GGA-PBEsol run on Ba2TeH2 (space group I4/mmm) finished: G_VRH = 18.26 GPa, modulus of elasticity (Hill average) = 46.45 GPa, elastic stiffness c11 = 73.03 GPa, elastic stiffness c12 = 16.18 GPa, elastic stiffness c13 = 22.80 GPa, elastic stiffness c33 = 42.51 GPa
MACE-MPA-0 (machine-learned potential) run on Mg3HfNi4 (space group P4/mmm) finished: G_VRH = 41.33 GPa, modulus of elasticity (Hill average) = 107.0 GPa, elastic stiffness c11 = 120.2 GPa, elastic stiffness c12 = 74.00 GPa, elastic stiffness c13 = 69.38 GPa, elastic stiffness c33 = 116.6 GPa